First-principles data

Formula  System  Theory  Remark  Thin-film piezoelectric coefficient d33,f along c, substrate-clamped [pm/V]
wurtzite Zn0.67Mg0.33O with Sc on 12.5% of the cation sites and compensating vacancies on 6.25% of the cation sites  stress-free, one quasi-random Zn23Mg16Sc6O48 cell, single domain  PBEsol  the same calculation in r2SCAN+rVV10 missed its lab check; functionals disagree widely  24.56
polar o-Hf$_{0.5}$Zr$_{0.5}$O$_2$ co-doped on the cation sublattice with Al (3.12%) and P (3.12%)  at zero stress, single quasirandom Hf$_{15}$Zr$_{15}$AlPO$_{64}$ supercell without domain walls, tensor axes: 1 long axis, 3 along P (P = 0 in fluorite)  r2SCAN  not checked against measurements  -4.12